{"compound": "regular Zn atom (as a self-trapping site) near the interface of amorphous HfO2 on amorphous InGaZn4O7", "system": "interface 2, depth 4.4 Å into a-InGaZn4O7, 4 oxygen neighbors", "method": "HSE06", "remark": "one site in one model; shallow levels aren't counted", "stable charge across the gap of amorphous InGaZn4O7 [e]": 0.00}